Q: What does harmonic transition-state theory on r2SCAN+rVV10//rev-vdW-DF2 give for the bond-breaking step that turns adsorbed RuF₂ into adsorbed RuF plus fluorine adatom on Al/Ru-terminated RuAl(110) (remark: the same calculation in rev-vdW-DF2 missed its lab check on barriers; the slab's lower magnetic state isn't used)?
A: The log10 k_fwd (s⁻¹) at 200 °C is 6.7, the log10 k_fwd (s⁻¹) at 300 °C is 7.9, the log10 k_fwd (s⁻¹) at 400 °C is 8.8 and the log10 of the backward rate constant in site⁻¹ s⁻¹ at 300 °C and unit coverages is 6.3.

Q: What does harmonic transition-state theory on rev-vdW-DF2 give for HCOOH* dissociation to COOH* and H* on the Ir(111) surface at a Cp precoverage of 1.9 nm⁻² (surface cell area 1.61 nm²) (remark: this method missed its lab check on clean surfaces' barriers; the layer has a lower arrangement that the search missed)?
A: The log10 k_fwd (s⁻¹) at 200 °C is 8.4, the log10 k_fwd (s⁻¹) at 300 °C is 9.2, the log10 k_fwd (s⁻¹) at 400 °C is 9.7 and the log10 of the backward rate constant in site⁻¹ s⁻¹ at 300 °C and unit coverages is 1.9.

Task: estimate the harmonic transition-state theory on RPBE//rev-vdW-DF2 result for AlClI₃* → AlI₃* + Cl*, Al/Cu-terminated θ-CuAl₂(101) (remark: the path may rise further; only an estimate, as no saddle converged; further bonds break past the saddle).
Answer: log10 k_fwd (s⁻¹) at 200 °C 8.6, log10 k_fwd (s⁻¹) at 300 °C 9.3, log10 k_fwd (s⁻¹) at 400 °C 9.8 and log10 of the backward rate constant in site⁻¹ s⁻¹ at 300 °C and unit coverages 3.6

Task: estimate the harmonic transition-state theory on RPBE//rev-vdW-DF2 result for the reaction Ni(tmeda)* → Ni* + tmeda* on Al-terminated Ni2Al3(10-11) (tmeda: tetramethylethylenediamine) (remark: the surface itself rearranges).
Answer: log10 k_fwd (s⁻¹) at 200 °C -2.7, log10 k_fwd (s⁻¹) at 300 °C -0.1, log10 k_fwd (s⁻¹) at 400 °C 1.8 and log10 of the backward rate constant in site⁻¹ s⁻¹ at 300 °C and unit coverages 3.6

Q: What does harmonic transition-state theory on RPBE//rev-vdW-DF2 give for the reaction Ta((CH3)3CN)(N(CH3)2)2* → Ta((CH3)3CN)(N(CH3)2)* + N(CH3)2* on N-terminated ε-TaN(10-11)?
A: The log10 k_fwd (s⁻¹) at 200 °C is 6.6, the log10 k_fwd (s⁻¹) at 300 °C is 7.8, the log10 k_fwd (s⁻¹) at 400 °C is 8.7 and the log10 of the backward rate constant in site⁻¹ s⁻¹ at 300 °C and unit coverages is 5.4.

Q: What does harmonic transition-state theory on optB88-vdW//rev-vdW-DF2 give for Ni(PF₃)₄* → Ni(PF₃)₃* + PF₃* over NiSi(111) terminated by Ni and Si, I precoverage 3.9 nm⁻² (surface cell area 1.54 nm²) (remark: the same calculation in rev-vdW-DF2 missed its lab check on clean surfaces' barriers; may be too fast, as any rise to the separated fragments isn't counted)?
A: The log10 k_fwd (s⁻¹) at 200 °C is 3.5, the log10 k_fwd (s⁻¹) at 300 °C is 5.4, the log10 k_fwd (s⁻¹) at 400 °C is 6.7 and the log10 of the reactive sticking probability at 300 °C, assuming no blocking by the layer is -5.1.

Task: estimate the harmonic transition-state theory on RPBE//rev-vdW-DF2 result for Al–I bond cleavage in surface-bound Al(CH₃CH(CH₂)CH₃)2I, giving adsorbed Al(CH₃CH(CH₂)CH₃)2 and adsorbed I, on Al-terminated D023 ZrAl₃(110).
Answer: log10 k_fwd (s⁻¹) at 200 °C 12.8, log10 k_fwd (s⁻¹) at 300 °C 13.0, log10 k_fwd (s⁻¹) at 400 °C 13.1, log10 of the backward rate constant in site⁻¹ s⁻¹ at 300 °C and unit coverages 9.2 and log10 of the reaction probability per gas-surface collision at 300 °C -4.3

Q: What does harmonic transition-state theory on RPBE//rev-vdW-DF2 give for the reaction MoO2(acac)2* → MoO2(acac)* + acac* on Mo(321) precovered with 1.2 acac per nm² (1.67 nm² cell, acac: acetylacetonate) (remark: the barrier may be far too high, as the path may not begin at the reactant's lowest pose; DFT didn't follow the whole path; may be too fast, as any rise to the separated fragments isn't counted)?
A: The log10 k_fwd (s⁻¹) at 200 °C is 13.0, the log10 k_fwd (s⁻¹) at 300 °C is 13.1, the log10 k_fwd (s⁻¹) at 400 °C is 13.1 and the log10 of the reactive sticking probability at 300 °C, assuming no blocking by the layer is 0.0.

Q: What does harmonic transition-state theory on RPBE//rev-vdW-DF2 give for the dissociation of adsorbed SiIOCH₃ into adsorbed CH₃O and SiI on Si-terminated ZrSi₂(021) (lattice parameters c < a < b)?
A: The log10 k_fwd (s⁻¹) at 200 °C is 3.4, the log10 k_fwd (s⁻¹) at 300 °C is 4.9, the log10 k_fwd (s⁻¹) at 400 °C is 6.0 and the log10 of the backward rate constant in site⁻¹ s⁻¹ at 300 °C and unit coverages is -1.0.

Task: estimate the harmonic transition-state theory on r2SCAN+rVV10//rev-vdW-DF2 result for SiI₂CH₃(ads) → CH₃(ads) + SiI₂(ads) on Mo/Si-terminated t-MoSi₂(110) (remark: the same calculation in rev-vdW-DF2 missed its lab check on barriers).
Answer: log10 k_fwd (s⁻¹) at 200 °C -9.5, log10 k_fwd (s⁻¹) at 300 °C -5.6, log10 k_fwd (s⁻¹) at 400 °C -2.9 and log10 of the backward rate constant in site⁻¹ s⁻¹ at 300 °C and unit coverages 2.4

Task: estimate the harmonic transition-state theory on RPBE//rev-vdW-DF2 result for SiI₂CH₂CHCH₂* → CH₂CHCH₂* + SiI₂* on Co/Si-terminated CoSi₂(110) (remark: no saddle, and the path may rise further).
Answer: log10 k_fwd (s⁻¹) at 200 °C 4.8, log10 k_fwd (s⁻¹) at 300 °C 6.4 and log10 k_fwd (s⁻¹) at 400 °C 7.6

Task: estimate the harmonic transition-state theory on r2SCAN+rVV10//rev-vdW-DF2 result for the reaction N2* → 2 N* on Ru(10-15) precovered with 8.9 NH per nm² (1.35 nm² cell) (remark: the same calculation in rev-vdW-DF2 missed its lab check on clean surfaces' barriers; the barrier may be too high, as the path starts above the reactants' lowest state).
Answer: log10 k_fwd (s⁻¹) at 200 °C 1.5, log10 k_fwd (s⁻¹) at 300 °C 3.3, log10 k_fwd (s⁻¹) at 400 °C 4.5 and log10 of the reactive sticking probability at 300 °C, assuming no blocking by the layer -10.2